Computed values

Task: estimate the HSE06 result for In substituting for Al (site 2 of 3) in Sr2AuAg3Al4 [C222] (1 in 12).
Answer: energy of substitution -0.15 eV

Task: estimate the BLYP result for Zn2ZrTi3O10 [Cm, no. 8].
Answer: harmonic mean of the directional hole effective masses 2.977 m_0

Q: What does vdW-DF3-opt2 give for Hf3ZrSb2As2 [P3m1, no. 156]?
A: The electronic DOS in a window of about ±0.4 eV centered on the Fermi energy is 0.305 states/eV per atom.

Task: estimate the r²SCAN result for Ir4As4Te3Se [R3, no. 146].
Answer: harmonic mean of the directional hole effective masses 0.354 m_0, median optical transition energy 3.759 eV and alloy formation enthalpy from the P213 parent compounds IrAsTe and IrAsSe 19.37 meV/atom

Task: estimate the HSE06 result for the (010) surface of Sb2Se3 [P21/m] (8.0 Å film).
Answer: mean NN distance 2.584 Å, separation of the film's two opposite outermost atomic planes 7.131 Å and shortest interatomic distance 2.560 Å

Q: What does SevenNet-l3i5+D3(BJ) (machine-learned potential) give for a MgScZrIr(1 1 0) slab [F-43m, no. 216] (18.8 Å film) (remark: doubtful: the cells may differ in a second way, such as a distortion that only some of them made, so their differences needn't come from the stated change)?
A: The surface energy is 0.91 J/m².

Task: estimate the HISS+SOC result for a WMoPt4(1 1 0) slab [P4/mmm, no. 123] (7.8 Å film).
Answer: calculated energy band gap 0.00 eV

Task: estimate the HSE06 result for B incorporated on the Ge sublattice (B_Ge) in BeHgGeSe4 [I-4, no. 82] (1 in 5).
Answer: calculated maximum gap around the Fermi energy 1.714 eV and calculated E_LUMO − E_HOMO 0.000 eV

Q: What does TM give for Hg6Cd2SeS3Te4 [Pm, no. 6] (remark: doubtful: it includes the strain energy of another functional's geometry)?
A: The alloy formation enthalpy from the R3m parent compounds Hg3CdSe2Te2 and Hg3CdS2Te2 is -2.680 meV/atom.

Q: What does r²SCAN give for a LuSn2(0 0 1) slab [Cmcm, no. 63] (8.5 Å film)?
A: The surface energy is 0.92 J/m².

Q: What does r²SCAN give for a TlCoCl3(10-10) slab [P63/mmc, no. 194] (11.7 Å film)?
A: The net magnetic moment μ is 0.60 Bohr magnetons per atom.

Q: What does PET-OMat-S (machine-learned potential) give for Y4Co2Ni6SiGe7 [I-42m, no. 121]?
A: The Voigt–Reuss–Hill shear modulus is 48.99 GPa, the Hill Young's modulus EH is 129.7 GPa, the highest Gamma-point phonon wavenumber of the calculated cell is 324.5 1/cm, the alloy formation enthalpy from the P-4m2 parent compounds Y2CoNi3Ge4 and Y2CoNi3Si4 is 2.534 meV/atom, the Poisson's ratio (Hill) is 0.323 and the longitudinal sound velocity vl (polycrystalline) is 5.123 km/s.

Task: estimate the HSE06 result for the (100) surface of Sr2ScO3Cl [P4/nmm] (8.1 Å film).
Answer: surface energy 0.72 J/m²

Q: What does HSEsol+SOC give for a LaYPdCu(1 1 0) slab [F-43m, no. 216] (10.0 Å film) (remark: doubtful: it includes the strain energy of another functional's geometry)?
A: The surface energy is 0.90 J/m².

Task: estimate the PBEsol result for the (010) surface of VMo3 [Immm] (6.5 Å film).
Answer: surface energy 3.27 J/m²

Q: What does r²SCAN+D3(BJ)-ATM give for a neutral native F interstitial (F_i) in CsRbTeF6 [P3, no. 143] (27-atom cell)?
A: The total spin magnetic moment of the cell is 1 μB and the maximum atom-resolved spin moment is 0.188 μB.